Q: What does r²SCAN give for B on the Si site at the coincidence interface between tetragonal MoSi2(110) and N-terminated TaN(0001) in the WC structure (1 solute per 0.71 nm², 4:9 surface unit cell match, twist angle 0.1°, TaN strain 2.8% and 2.5%) (remark: not checked against measurements; an idealized interface, with no sites tried inside the TaN; the host has moments that may be an artifact; the fracture surfaces are metastable)?
A: The FS segregation energy on the TaN side of the fracture with respect to substitutional solute in bulk MoSi2 (negative favors segregation) is -1.30 eV.